Calculated properties

Q: What does r²SCAN give for D03 triiron silicide (under uniaxial strain of -3.6% in the [110] direction, other dimensions fixed) (remark: doubtful)?
A: The strain energy is 15.66 meV per atom.

Q: What does MACE-MPA-0 (machine-learned potential) give for NaLi2AgI4 [I-42m] (-4.5% uniaxial strain along [110], other dimensions held)?
A: The strain energy is 4.608 meV per atom and the uniaxial tensile stress (negative in compression) is -0.902 GPa.

Q: What does r²SCAN give for ZnTe (zinc telluride) (ε_[111] = +0.5%, uniaxial)?
A: The strain energy is 0.186 meV per atom and the uniaxial tensile stress (negative in compression) is 0.414 GPa.

Task: estimate the SevenNet-l3i5+D3(BJ) (machine-learned potential) result for In₅PAs₄ [I4̄m2] ((001) in-plane biaxial strain of -1.2%).
Answer: strain energy 1.822 meV per atom and mean in-plane normal stress in the tension-positive convention -0.883 GPa

Q: What does PET-OMAD-S (machine-learned potential) give for Sn₄SSe₃ [R3̄m] (ε_[11̄00] = -3.6%, uniaxial)?
A: The strain energy is 3.563 meV per atom and the uniaxial tensile stress (negative in compression) is -1.254 GPa.

Task: estimate the mBEEF result for ScGaAl2N4 [Cmmm] (-1% biaxial strain in the (100) plane).
Answer: strain energy 4.254 meV per atom and mean in-plane normal stress in the tension-positive convention -6.312 GPa

Q: What does TPSS give for rock-salt InSe [Fm-3m] (+0.75% biaxial strain in the (001) plane) (remark: doubtful: the k-mesh, or the interpolation on it, may be too coarse)?
A: The strain energy is 0.768 meV per atom and the mean in-plane normal stress in the tension-positive convention is 0.588 GPa.

Task: estimate the HSE result for WMnFeAl [F4̄3m] ((001) in-plane biaxial strain of +2%).
Answer: strain energy 16.60 meV per atom and mean in-plane normal stress in the tension-positive convention 10.64 GPa